{"compound": "amorphous SiO2", "system": "one NH3 molecule, at one cell's bottleneck, in a ring of 9 Si and 9 O atoms, centred 1.99 Å from the nearest atom of the undisturbed glass, closest contact H to O 2.14 Å, at the transition state", "method": "r2SCAN+rVV10", "remark": "a learned potential made the glass; a lower path may be missing", "harmonic wavenumber of the guest with the glass held still (7th highest mode) [cm-1]": 650, "harmonic wavenumber of the guest with the glass held still (8th highest mode) [cm-1]": 590, "harmonic wavenumber of the guest with the glass held still (9th highest mode) [cm-1]": 350, "harmonic wavenumber of the guest with the glass held still (10th highest mode) [cm-1]": 250, "harmonic wavenumber of the guest with the glass held still (11th highest mode) [cm-1]": 170}